Computed values

Task: estimate the ωB97X-D3(BJ) result for the reaction of Ru(OH)F₄ with H₂O to form Ru(OH)₂F₃ and HF in the gas phase.
Answer: length of the new ruthenium–oxygen bond in the first reaction product 1.79 Å, Mayer bond index for the Ru-O bond formed in the first product 1.15, Hirshfeld partial charge on the Ru atom of the first product 0.90 e, length of the newly formed H–F bond in the second product 0.93 Å and Mayer bond order of the second product's new hydrogen–fluorine bond 0.97